Computed values

With optB88-vdW//rev-vdW-DF2, we obtain for the reaction (CH3)2NNH2* → N(CH3)2* + NH2* on Ru(0001) precovered with 1.3 dmbd per nm² (1.59 nm² cell, dmbd: 2,3-dimethylbutadiene) (remark: the same calculation in rev-vdW-DF2 missed its lab check on clean surfaces' barriers; the clean surface's cell may differ in width) a ΔE$_{a}$,app (covered − clean), with gas-phase reference states of 0.38 eV.